DFT results

HSE06 on r2SCAN geometries predicts that (110) cleavage of boron arsenide (BAs) (F-43m, #216) (cleaved between atomic layers 1.69 Å apart, each surface terminated by both B and As) (remark: not checked against measurements) has a relaxed work of separation W$_{sep}$ in the 1×1 surface cell (both surfaces combined) of 3.29 J m⁻².

r2SCAN+rVV10 on r2SCAN geometries predicts that (0001) cleavage of zinc sulfide (ZnS) (P6$_{3}$mc, #186) (wurtzite, stepped cut, in-plane cell a = 7.62 Å, b = 7.62 Å, γ = 60°) (remark: not checked against measurements; may depend on the slab's thickness) has a relaxed work of separation W$_{sep}$ for the lowest-energy structure found with r2SCAN (both surfaces combined) of 1.794 J m⁻².

r2SCAN+rVV10 on r2SCAN geometries gives (101) cleavage of zirconia (ZrO$_{2}$) (P4$_{2}$/nmc, #137) (tetragonal structure, reconstructed O-terminated surfaces on both sides in a 3.60 × 12.70 Å cell, cut between planes spaced 1.17 Å) (remark: not checked against measurements) a relaxed work of separation W$_{sep}$ for the lowest-energy structure found with r2SCAN (both surfaces combined) of 2.93 J m⁻².

r²SCAN gives brittle cleavage along a (111) sheet of Mn solutes occupying Rh lattice sites in rhodium (Rh) (Fm-3m, #225) (Mn coverage 4.0 atoms nm⁻² or 1 per 4 primitive 1×1 cells, no net cell charge, cleavage through a 2.19 Å interlayer gap) (remark: not checked against measurements; r2SCAN probably overstates the clean faces' magnetism) a relaxed W$_{sep}$ (total for the two surfaces) of 4.42 J m⁻².

PBEsol on rescaled r2SCAN geometries gives cleavage on the (001) plane of NiGe (Pnma) (MnP-type structure, axes b < a < c, cut between atomic planes 1.00 Å apart, with Ge outermost on both sides, reconstructed in a cell of 5.31 × 6.91 Å) (remark: not checked against measurements) a relaxed work of separation W$_{sep}$ for the lowest-energy structure found with r2SCAN (both surfaces combined) of 3.20 J m⁻².

RPBE on rescaled r2SCAN geometries predicts that brittle cleavage along a (100) sheet of Ga solutes occupying Mo lattice sites in molybdenum (Mo) (Im-3m, #229) (Ga coverage 2.52 atoms nm⁻² or 1 per 4 primitive 1×1 cells, no net cell charge, cleavage through a 1.58 Å interlayer gap) (remark: not checked against measurements; may be of another magnetic state) has a relaxed W$_{sep}$ (total for the two surfaces) of 5.25 J m⁻².

PBEsol on rescaled r2SCAN geometries predicts that (111) cleavage of IrAl (Pm-3m, #221) (complementary Al- and Ir-terminated surfaces, initial interplanar distance 0.86 Å at the cleavage plane) (remark: not checked against measurements; may be of another magnetic state) has a relaxed work of separation W$_{sep}$ in the 1×1 surface cell (both surfaces combined) of 5.18 J m⁻², an unrelaxed work of separation (both surfaces combined) of 5.75 J m⁻² and an ideal cleavage strength (rigid separation, estimated at the opening where the r2SCAN stress peaks) of 34.0 GPa.

r²SCAN gives cleavage on the (01-12) plane of IrAl3 (P63/mmc) (Na3As-type structure, cut between atomic planes 0.89 Å apart, with Ir and Al outermost on both sides) (remark: not checked against measurements) a relaxed work of separation W$_{sep}$ in the 1×1 surface cell (both surfaces combined) of 2.89 J m⁻², an unrelaxed work of separation (both surfaces combined) of 3.61 J m⁻², a maximum traction under rigid separation of 26.2 GPa, an opening δ at σ$_{max}$ of 0.6 angstrom and a rigid decohesion energy per bond crossing the cleavage plane of 0.51 eV.

r2SCAN+rVV10 on r2SCAN geometries gives (100) cleavage of CuBe (Pm-3m, #221) (complementary Cu- and Be-terminated surfaces, initial interplanar distance 1.34 Å at the cleavage plane) (remark: not checked against measurements) a relaxed work of separation W$_{sep}$ in the 1×1 surface cell (both surfaces combined) of 4.64 J m⁻², an unrelaxed work of separation (both surfaces combined) of 4.82 J m⁻² and an ideal cleavage strength (rigid separation, estimated at the opening where the r2SCAN stress peaks) of 26.6 GPa.

r2SCAN+rVV10 on r2SCAN geometries gives (01-12) cleavage of lithium tantalate (LiTaO$_{3}$) (R3c, #161) (LiNbO$_{3}$-type lattice, fracture surfaces ending in Li and O respectively, their top layers 1.03 Å apart in the bulk) (remark: not checked against measurements; may depend on the slab's thickness) a relaxed work of separation W$_{sep}$ in the 1×1 surface cell (both surfaces combined) of 2.69 J m⁻² and an unrelaxed work of separation (both surfaces combined) of 4.03 J m⁻².